Computed values

HSE06 gives an In dangling bond (backed by two P and one O) with added F near the interface of HfO2 on In-terminated InP(001) (1.0 Å into the InP from interface 2, the lower cation-terminated (001) face of InP against HfO2) (remark: one site in one model; one charge is only metastable; a lower structure may be missing; the passivant also bonds to other atoms; the passivant doesn't stay bonded at the defect; the defect moves or rebonds away from this site; its depth differs with its charge; this method missed its lab check) a Fermi level position above the InP VBM where the stable charge state changes between +2 and +1 of 2.16 eV. r2SCAN predicts that interstitial H near the interface of Al2O3 on In-terminated InP(001) (9.1 Å into the InP from interface 1, the upper cation-terminated (001) face of InP against Al2O3, bonded to 1 P at charge +1, bonded to 1 In at charge -1) (remark: one site in one model; one charge is only metastable; the same calculation in HSE06 missed its lab check) has a Fermi level position above the InP VBM where the stable charge state changes between +1 and 0 of 1.25 eV.